Simulation summary

* Zr2TiO6 (space group P4_2/mnm): r2SCAN elongation of the Wulff polyhedron 1.52, Wulff shape flatness 1, fraction of the Wulff shape covered by the predominant {hkl} family 63 %, average surface energy γ_avg of the Wulff particle 1.01 J/m2, formation energy of a 5 nm nanoparticle -3.433 eV/atom, equilibrium crystal shape (ECS) sphericity Ψ 0.87
* TbLu3Br6 (space group P2/m): r2SCAN+rVV10 elongation of the Wulff polyhedron 3.59, Wulff shape flatness 1.46, fraction of the Wulff shape covered by the predominant {hkl} family 43 %, average surface energy γ_avg of the Wulff particle 0.22 J/m2, formation energy of a 5 nm nanoparticle -1.600 eV/atom, equilibrium crystal shape (ECS) sphericity Ψ 0.71